Pb3Si2C3 in P3m1 / PBE / density 7.732 g/cm³ / mean distance to the nearest neighbour 2.139 Å / lattice constant a 3.417 Å / lattice constant c 15.16 Å / mean distance from the Pb site to its first shell of neighbours 2.714 Å
cubic strontium titanium oxide in Pm$\bar{3}$m, +1% [110] uniaxial strain / PBEsol / density 5.145 g/cm³ / mean distance to the nearest neighbour 2.107 Å / shortest distance from O to its first shell of neighbours 1.941 Å / longest distance from O to its first shell of neighbours 1.953 Å / mean transverse strain -0.236 % [experiment: unstrained SrTiO3 (Pm-3m): density = 5.13 g/cm³ (synthetic)]
rock-salt lead monotelluride, under biaxial strain of -0.5% in the (110) plane / PBE / density 7.920 g/cm³ / mean distance to the nearest neighbour 3.265 Å / shortest distance from Te to its first shell of neighbours 3.265 Å / longest distance from Te to its first shell of neighbours 3.279 Å / strain normal to the (110) plane 0.336 % [experiment: unstrained PbTe (Fm-3m): density = 8.2379 g/cm³ (single crystal, 303.2 K)]
Pb$_{2}$ZrTiO$_{6}$ (lead zirconate titanate 50/50) in P4/mmm, relaxed from Cmmm / r2SCAN / density 8.109 g/cm³ / mean distance to the nearest neighbour 2.159 Å / lattice constant a 5.710 Å / lattice constant c 4.079 Å / shortest distance from Pb to another atom 2.855 Å
Ba2SnPbO6 in P4/mmm / r2SCAN / density 7.713 g/cm³ / mean distance to the nearest neighbour 2.255 Å / lattice constant a 4.214 Å / lattice constant c 8.444 Å / mean distance from the Pb site to its 4 nearest neighbours 2.107 Å
ThCu$_{2}$ in P6/mmm / r2SCAN / density 10.36 g/cm³ / mean distance to the nearest neighbour 2.699 Å / lattice constant a 4.359 Å / lattice constant c 3.499 Å / mean distance from the Cu site to its 3 nearest neighbours 2.517 Å [experiment: a = 4.35, c = 3.47 Å (AlB2 type (C32), X-ray powder diffraction)]
Pb$_{2}$NiMoO$_{6}$ in Fm$\bar{3}$m / PBEsol / density 9.100 g/cm³ / mean distance to the nearest neighbour 2.099 Å / lattice constant a 7.859 Å / mean distance from the Pb site to its 12 nearest neighbours 2.779 Å
trigonal elemental selenium in P3$_{2}$21 / PBEsol / density 5.451 g/cm³ / mean distance to the nearest neighbour 2.442 Å / lattice constant a 4.031 Å / lattice constant c 5.128 Å / mean distance from the Se site to its 6 nearest neighbours 2.926 Å [experiment: density = 4.82 g/cm³ (298 K), a = 4.364, c = 4.959 Å (trigonal A8, 298 K)]
BaFe2ZrO6 in R3 / PBE / density 5.706 g/cm³ / mean distance to the nearest neighbour 2.041 Å / lattice constant a 5.507 Å / lattice constant c 14.50 Å / mean distance from the Ba site to its 3 nearest neighbours 2.620 Å
full-Heusler AlTaFe$_{2}$ in Fm$\bar{3}$m / PBEsol / density 10.63 g/cm³ / mean distance to the nearest neighbour 2.531 Å / lattice constant a 5.845 Å / mean distance from the Al site to its 8 nearest neighbours 2.531 Å
PdO (palladium monoxide) in F$\bar{4}$3m / r2SCAN / density 7.208 g/cm³ / mean distance to the nearest neighbour 2.092 Å / lattice constant a 4.832 Å / shortest distance from Pd to another atom 2.092 Å [experiment: PdO (P42/mmc): density = 8.31 g/cm³]
Pb3Si in R3m / PBE / density 7.239 g/cm³ / mean distance to the nearest neighbour 2.803 Å / lattice constant a 4.666 Å / lattice constant c 23.71 Å / mean distance from the Pb site to its 4 nearest neighbours 2.942 Å
Y$_{2}$SnTiO$_{6}$ in R32 / PBEsol / density 5.091 g/cm³ / mean distance to the nearest neighbour 2.028 Å / lattice constant a 5.791 Å / lattice constant c 14.84 Å / mean distance from the Sn site to its 3 nearest neighbours 2.253 Å
LaAgSeTe in R3m, at a pressure of 1 GPa / PBE+D3(BJ) (remark: doubtful: the cells may differ in a second way, such as a distortion that only some of them made, so their differences needn't come from the stated change) / density 6.880 g/cm³ / mean distance to the nearest neighbour 2.818 Å / shortest distance from Ag to its first shell of neighbours 2.766 Å / longest distance from Ag to its first shell of neighbours 2.766 Å / change in volume -0.509 %
In$_{6}$GaAlAs$_{8}$ in Pm / PBEsol / density 5.352 g/cm³ / mean distance to the nearest neighbour 2.566 Å / lattice constant a 7.306 Å / lattice constant b 4.227 Å / lattice constant c 13.92 Å / β of the conventional cell 90.00 °
MgCd3Te4 in Cm, Cm order with 46% unlike pairs / PBEsol / density 5.318 g/cm³ / mean distance to the nearest neighbour 2.798 Å / lattice constant a 15.00 Å / lattice constant b 9.154 Å / lattice constant c 10.91 Å / β of the conventional cell 133.4 °
α-cobalt metal in P6$_{3}$/mmc / PBEsol / density 9.476 g/cm³ / mean distance to the nearest neighbour 2.435 Å / lattice constant a 2.453 Å / lattice constant c 3.962 Å / mean distance from the Co site to its 12 nearest neighbours 2.444 Å [experiment: density = 8.85 g/cm³ (hcp, 298 K), a = 2.507, c = 4.069 Å (ε (hexagonal))]
GeO$_{2}$ (germanium oxide) in C2 / PBE / density 2.880 g/cm³ / mean distance to the nearest neighbour 1.763 Å / lattice constant a 7.945 Å / lattice constant b 12.77 Å / lattice constant c 5.210 Å / β of the conventional cell 114.1 ° [experiment: GeO2 (amorphous, vitreous): density = 3.637 g/cm³ (298 K)]
NaLaTi$_{2}$O$_{6}$ (sodium lanthanum titanate) in Cmmm / PBE / density 4.948 g/cm³ / mean distance to the nearest neighbour 2.086 Å / lattice constant a 7.771 Å / lattice constant b 7.774 Å / lattice constant c 3.929 Å / mean distance from the Ti site to its 6 nearest neighbours 1.962 Å
Na$_{2}$TaNbO$_{6}$ in R3 / PBE / density 5.628 g/cm³ / mean distance to the nearest neighbour 2.026 Å / lattice constant a 5.544 Å / lattice constant c 13.82 Å / mean distance from the Na site to its 6 nearest neighbours 2.522 Å
ordered MoS$_{1.5}$Se$_{0.5}$ in P$\bar{3}$m1, P$\bar{3}$m1 ordering, 20% unlike pairs / PBE+D3(BJ) / density 5.691 g/cm³ / mean distance to the nearest neighbour 2.421 Å / lattice constant a 3.179 Å / lattice constant c 24.47 Å
In$_{3}$Li$_{5}$O$_{4}$ in P2 / r2SCAN / density 3.926 g/cm³ / mean distance to the nearest neighbour 1.876 Å / lattice constant a 4.807 Å / lattice constant b 7.357 Å / lattice constant c 5.316 Å / β of the conventional cell 94.47 °
LiH (lithium hydride) in Fm$\bar{3}$m, under biaxial strain of -2% in the (001) plane / PBEsol / density 0.868 g/cm³ / mean distance to the nearest neighbour 1.950 Å / shortest distance from Li to its first shell of neighbours 1.950 Å / longest distance from Li to its first shell of neighbours 1.999 Å / strain normal to the (001) plane 0.450 % [experiment: unstrained LiH (Fm-3m): density = 0.772 g/cm³]
HfCo$_{2}$PtSi$_{4}$ in Pm / PBE / density 9.005 g/cm³ / mean distance to the nearest neighbour 2.374 Å / lattice constant a 5.998 Å / lattice constant b 3.002 Å / lattice constant c 6.358 Å / β of the conventional cell 103.5 °